DFT results

* clean (001)-oriented monoclinic HfO2 surface, surface Hf atom (bonded to 6 O, and to C of the adsorbate; 1.2 Å below the adsorbate-free surface's top heavy atom) beside intact adsorbed CO, 0.95 nm⁻² coverage: HSE06 ΔSCF on r2SCAN+rVV10 geometries (remark: its lab check passed, but had no case like this; the surface is metastable, as it has a lower form; a bond of the surface opens; less sure for a transition metal in a compound) core-level Hf 4f7/2 binding-energy shift (relative to the substrate's own line) -0.26 eV